[r²SCAN] YNiGe in Imm2, No. 44: plasma energy ħω_p = 2.84 eV, rms Fermi velocity ⟨v_F²⟩^(1/2) = 3.64 ×10⁵ m/s, figure of merit ρ0λ = 24.6 ×10⁻¹⁶ Ω m², smallest principal plasma frequency = 1.87 eV, max. plasma freq. = 3.77 eV, ρ0λ along the best axis = 13.3 ×10⁻¹⁶ Ω m²